DFT results

We ran r²SCAN ΔSCF on r²SCAN+rVV10 geometries on a surface Hf atom (bonded to 3 O and 4 F, and to F of the adsorbate; 2.1 Å below the adsorbate-free surface's top heavy atom) beside intact adsorbed ClF3 on fluorinated m-HfO2(-111) slab with 18.3 F atoms per nm² of surface (coverage 0.76 per nm²) (remark: its lab check passed, but had no case like this; the surface is metastable, as it has a lower form; partly dissociated, with a bond stretched by over 18%; its calibration, in a metal, may not carry over; a bond of the surface opens; less sure for a transition metal in a compound) and found that its Hf 4f7/2 BE (vs. E_vac of the adsorbate-free surface, one-point calibration to experiment) is 24.81 eV.